Computed values

[HISS] AuNi5Te8 [I-4m2]: DOS near E_F (about ±0.4 eV) = 0.439 states/eV per atom
[DFT-LDA] Zr5Te6 [P-3m1], Zr-site Sb (SbZr) (site 1 of 4), 1 in 15: DOS near E_F (about ±0.4 eV) = 0.688 states/eV per atom